Calculated properties

Within DFT (r2SCAN), a (11-20)-oriented trigonal Ca1 F6 Ni2 surface in P-31m is found to have a surface energy of 0.79 J/m2.
Within DFT (r2SCAN), a (111)-oriented triclinic ordered Ag2Te0.5Se2.5 surface in P1 is found to have a surface energy of 0.23 J/m2.
Within DFT (PBEsol), a (211)-oriented tetragonal Ge2 Ti3 surface in P4/mbm is found to have a surface energy of 1.91 J/m2.
Within DFT (r2SCAN), a (100)-oriented spinel Co3O4 surface (remark: may be polar) is found to have a surface energy of 1.84 J/m2.
Within r²SCAN+rVV10, a (110)-oriented orthorhombic As1 Cd1 P1 Si1 surface in I2_12_12_1 is found to have a surface energy of 0.85 J/m2.
a (110)-oriented luzonite-type In0.75Ga0.25As surface in P-43m was studied in DFT (r2SCAN), where its surface energy equals 0.59 J/m2.
Within r²SCAN+rVV10, a (2-1-12)-oriented PbSb2O6-type CaSb2O6 surface in P-31m is found to have a surface energy of 1.33 J/m2.
a (101)-oriented monoclinic Hf4 N3 surface in C2/m was studied in DFT (r2SCAN), where its surface energy equals 1.74 J/m2.
a (201)-oriented tetragonal Al1 Cs1 Te2 surface in I4/mcm was studied in r²SCAN+rVV10, where its surface energy equals 0.33 J/m2.
Within r²SCAN+rVV10, a (101)-oriented monoclinic C6 N4 surface in P2_1/c is found to have a surface energy of 0.15 J/m2.
Within DFT (r2SCAN), a (11-22)-oriented hexagonal Cu1 Sb1 surface in P6_3/mmc is found to have a surface energy of 0.64 J/m2.
Within DFT (r2SCAN), a (012)-oriented orthorhombic Al4 Ce1 Co1 surface in Pmma is found to have a surface energy of 1.43 J/m2.
Within RPBE, the (01-18) surface of In3Te2 in R-3m (remark: perhaps lowered by a distortion) is found to have a surface energy of 0.10 J/m2.
a (11-2)-oriented monoclinic ordered Ta2.5Nb0.5C2 surface in C2/m was studied in DFT (PBEsol), where its surface energy equals 2.43 J/m2.
a (20-21)-oriented hexagonal In1 Ni1 Y1 surface in P-62m (non-spin-polarized) was studied in DFT (r2SCAN), where its surface energy equals 1.26 J/m2.
Within r²SCAN+rVV10, a (201)-oriented orthorhombic Ba1 Sb2 Zn2 surface in Pnma is found to have a surface energy of 0.66 J/m2.
Within r²SCAN+rVV10, a (210)-oriented orthorhombic Bi1 Ca1 Pd1 surface in Pnma is found to have a surface energy of 0.92 J/m2.
a (201)-oriented tetragonal B4 Pa1 surface in P4/mbm was studied in r²SCAN+rVV10, where its surface energy equals 2.55 J/m2.
a (0001)-oriented rhombohedral Mg1 O3 S1 surface in R-3 was studied in DFT (r2SCAN), where its surface energy equals 0.52 J/m2.
a (100)-oriented tetragonal ordered Mg0.2Zn0.8Se surface in I-4 was studied in r²SCAN+rVV10, where its surface energy equals 0.68 J/m2.
a (103)-oriented tetragonal ordered Mg0.25Cd0.75Te surface in I-42m was studied in r²SCAN+rVV10, where its surface energy equals 0.54 J/m2.
Within DFT (r2SCAN), a (111)-oriented C15 Laves phase BaPt2 surface is found to have a surface energy of 0.90 J/m2.
a (201)-oriented monoclinic Cs2 Ni1 Ta1 Te4 surface in C2/c was studied in r²SCAN+rVV10 (remark: perhaps lowered by a distortion), where its surface energy equals 0.24 J/m2.
a (001)-oriented triclinic Co1 H48 Mn8 Na7 Sr8 surface in P1 was studied in DFT (r2SCAN) (remark: perhaps lowered by a distortion), where its surface energy equals 0.39 J/m2.